* Hg8Bi (P-1): DFT (LDA) formation energy per atom 0.0 eV/atom
* Ag8Cu8Zn8RhSn7Se32 (C2): r²SCAN+rVV10 formation energy per atom -0.4 eV/atom
* Hf5ZrN6 (C2/m): DFT-r2SCAN formation energy per atom -1.9 eV/atom
* LaScSi (I4/mmm): DFT-PBEsol formation energy per atom -0.6 eV/atom